compound & symmetry & case & functional & remark & result \\
\hline
Ga$_{4}$In$_{3}$SbAs$_{6}$ & Cm & - & r²SCAN & - & mean distance from the Sb site to its 4 nearest neighbours 2.724 Å \\
Nb$_{5}$Hf$_{2}$ & R$\bar{3}$m & - & MACE-MPA-0 (machine-learned potential) & - & formation energy 0.06 eV/atom \\
SnIn$_{2}$Pd$_{9}$ & P$\bar{3}$m1 & - & GGA-PBEsol & - & density of states within about 0.4 eV of the Fermi level 0.693 states/eV per atom; shear modulus (Hill average) 50.50 GPa; Young's modulus (Hill average) 138.2 GPa; highest zone-centre vibration of the computed cell 205.4 cm⁻¹; energy of mixing from Pd3Sn and Pd3In in the Pm-3m structure 0.964 meV/atom; Poisson's ratio (Hill average) 0.368 \\
ordered InP$_{0.25}$As$_{0.75}$ & P$\bar{4}$m2 & - & revM06 & - & calculated band gap 1.83 eV \\
RhBa & P6$_{3}$/mmc & - & r²SCAN & - & density of states within about 0.2 eV of the Fermi level 0.574 states/eV per atom; mean Fermi velocity 5.689 10⁵ m/s \\
CuAt & F$\bar{4}$3m & - & r²SCAN & - & density 7.472 g/cm³; mean distance to the nearest neighbour 2.703 Å; lattice constant a 6.242 Å; mean distance from the Cu site to its 4 nearest neighbours 2.703 Å \\
wolframite-type nickel(II) molybdate & P2/c & biaxially strained by +1% in the (010) plane & r²SCAN & not the ground state & volume 10.6 Å³/atom \\
Sn$_{2}$ZrTe$_{6}$ & P$\bar{3}$1m & - & HISS & - & density of states within about 0.2 eV of the Fermi level 0.718 states/eV per atom \\
BiAg$_{5}$Ba$_{2}$S$_{6}$ & C2/m & - & r2SCAN+D3(BJ)-ATM & - & mean electronic relative permittivity 7.620; long-wavelength refractive index (mean over directions) 2.760 \\
CdBa$_{4}$Te$_{5}$ & I4/mmm & at the lattice parameters of Ba$_{4}$SrTe$_{5}$ & r²SCAN & - & calculated smallest direct gap 1.083 eV \\
yttrium orthoniobate & Cmcm & - & GGA-PBEsol & - & formation energy -3.07 eV/atom \\
Ga$_{2}$NAs & P$\bar{4}$m2 & sheared by +3% between the [110] and [001] axes & r²SCAN & - & lowest optical phonon at the zone centre (negative if imaginary) 68.65 cm⁻¹ \\
C3S2 & Cmce & at 0.5 GPa & HSE06+D3 & - & lattice constant a 6.347 Å; lattice constant b 5.202 Å; lattice constant c 13.09 Å; density 1.539 g/cm³; mean distance to the nearest neighbour 1.380 Å; shortest distance from S to its first shell of neighbours 1.542 Å \\
C4A3 & I$\bar{4}$3m & - & HSE12s & - & lowest optical phonon at the zone centre (negative if imaginary) 77.01 cm⁻¹ \\
Mg$_{2}$GeSe$_{4}$ & Fd$\bar{3}$m & pressurized to 3 GPa & HSE & - & volume 21.9 Å³/atom \\
Ni$_{2}$PtCoFe$_{2}$ & P4mm & biaxially strained by -0.8% in the (110) plane & GGA-PBEsol & - & lowest optical phonon at the zone centre (negative if imaginary) 79.94 cm⁻¹ \\